| Compound | Space group | System | Method | Remark | Substitution energy [eV] |
|---|---|---|---|---|---|
| monoclinic Rb₂NaMnO₄ | P2₁/m, no. 11 | nitrogen substitutional on oxygen (site 1 of 3), 1/16 substitution | r²SCAN+rVV10 | - | 3.75 |
| fcc plutonium(II) hydride | - | lanthanum substitutional on plutonium, 1/8 substitution | MACE-MPA-0 (machine-learned potential) | not the ground state | -0.43 |
| orthorhombic strontium tin oxide | Pnma, no. 62 | barium substitutional on strontium, 1/8 substitution | HSE | doubtful: the cell isn't fully relaxed | 0.34 |
| trigonal elemental sulfur | P3₂, no. 145 | substitutional magnesium (site 1 of 2), 1/27 substitution | PET-OMat-S+D3(BJ) (machine-learned potential) | - | -1.06 |
| cubic Hf₃Zn₃N | Fd3̄m, no. 227 | selenium substitutional on nitrogen, 1/4 substitution | MACE-MPA-0 (machine-learned potential) | - | 3.18 |
| L1₂-ordered Pt₃Ag | - | rhenium substitutional on silver, 1/8 substitution | HSE | - | -0.62 |
| cubic uranium trisilicide | Pm3̄m, no. 221 | lutetium substitutional on uranium, 1/8 substitution | HSE | - | 0.64 |
| wurtz-stannite CZSiS | - | carbon substitutional on silicon, 1/4 substitution | r²SCAN | - | 4.21 |
| trigonal CrTi₂MoN₄ | P3m1, no. 156 | tungsten substitutional on chromium, 1/4 substitution | PET-OMat-S (machine-learned potential) | - | -0.19 |
| hexagonal Pb₇F₁₂Br₂ | P6̄, no. 174 | tin substitutional on lead (4-fold site), 1/14 substitution | HSE | - | 0.32 |
| HgZn2SSe2 | Imm2 | I substituting for Se (next to 2 Hg and 2 Zn), 1 in 10 | PET-OMat-S (machine-learned potential) | - | 0.50 |
| 2H-gallium monosulfide | - | zinc substitutional on sulfur, 1/16 substitution | DFT-LDA | doubtful: it includes the strain energy of another functional's geometry | 3.48 |
| orthorhombic InGaAlSb₃ | Amm2, no. 38 | zinc substitutional on aluminum, 1/4 substitution | HSE | - | 0.06 |
| tetragonal ordered Ba₀.₅Ca₀.₅Te₂ | P4/nbm, no. 125 | strontium substitutional on calcium, 1/8 substitution | r²SCAN+rVV10 | - | -0.30 |
| tetragonal BaLaTe₂ | P4/mmm, no. 123 | sulfur substitutional on tellurium (next to 4 Ba and 2 La), 1/16 substitution | r²SCAN | - | -0.64 |
| B11 TiAg | P4/nmm | Mg substituting for Ti, 1 in 16 | mBEEF | doubtful: it includes the strain energy of another functional's geometry | 0.65 |
| monoclinic TiGeN₂O | Cc, no. 9 | silicon substitutional on germanium, 1/6 substitution | r²SCAN | - | -2.84 |
| trigonal Ga₃Al₂BAs₆ | P3m1, no. 156 | mercury substitutional on aluminum (site 1 of 2), 1/6 substitution | DFT-LDA | doubtful: it includes the strain energy of another functional's geometry | 1.82 |
| 1T-SnSe2 | P-3m1 | Na substituting for Sn, 1 in 9 | r²SCAN+D3(BJ)+SOC | doubtful: it includes the strain energy of another functional's geometry | 1.30 |
| orthorhombic Pd₄SiP | Fddd, no. 70 | germanium substitutional on silicon, 1/4 substitution | vdW-DF-cx | doubtful: it includes the strain energy of another functional's geometry | 0.62 |
| triclinic RbCN₅O₂ | P1, no. 1 | strontium substitutional on rubidium, 1/4 substitution | r²SCAN+D3(BJ)-ATM | doubtful: it includes the strain energy of another functional's geometry | -2.07 |
| monoclinic KP₂BiS₆ | P2₁, no. 4 | bromine substitutional on sulfur (site 2 of 6), 1/24 substitution | HSE | - | 0.83 |
| monoclinic Y₆CoCu₅ | C2/m, no. 12 | nickel substitutional on copper (site 2 of 3), 1/10 substitution | r²SCAN | - | -0.16 |
| In2Si2O7 | Fd-3m | Fe substituting for In, 1 in 8 | BEEF-vdW | doubtful: it includes the strain energy of another functional's geometry | 1.11 |
| cubic Nb₆RhAu | Pm3̄, no. 200 | zirconium substitutional on niobium, 1/24 substitution | PET-OMat-S (machine-learned potential) | - | -0.14 |
| Ni3In | P63/mmc | Pd substituting for Ni, 1 in 18 | HSE | doubtful: the cell isn't fully relaxed | -1.43 |
| cubic MgFe₂ | Fd3̄m, no. 227 | lead substitutional on magnesium, 1/8 substitution | HSE | doubtful: it includes the strain energy of another functional's geometry | -0.71 |
| rhombohedral Ag₂SnGeBr₆ | R3, no. 146 | iodine substitutional on bromine (site 1 of 2), 1/18 substitution | SG4 | - | 0.25 |
| tetragonal Pt₂AgGa | P4/mmm, no. 123 | germanium substitutional on gallium, 1/8 substitution | HSE | - | 0.94 |
| alpha-NbPd₃ | - | strontium substitutional on niobium, 1/9 substitution | r²SCAN | - | 0.66 |
| monoclinic Hf₂PdNiSi₄ | Pm, no. 6 | antimony substitutional on silicon (site 4 of 4), 1/16 substitution | vdW-DF-C09 | doubtful: it includes the strain energy of another functional's geometry | 0.72 |
| CuAu-ordered copper aluminium disulphide | - | oxygen substitutional on sulfur, 1/32 substitution | SCAN+rVV10 | doubtful: it includes the strain energy of another functional's geometry | -1.76 |